Simulation summary

r2SCAN+rVV10 run on amorphous SiOₓ with x = 1.75 (modelled as Si40O70), one HF molecule, at one cell's bottleneck, in a ring of 8 Si and 7 O atoms, centred 2.09 Å from the nearest atom of the undisturbed glass, closest contact H to O 1.57 Å, at the transition state (remark: the glass is a bond-switching model; one of the path's saddles is unconfirmed, so the barrier may be too low) finished: net Bader charge on the molecule = -0.04 e, bond distance within the molecule = 0.957 Å, maximum host-atom displacement = 0.38 Å, glass strain energy = 0.38 eV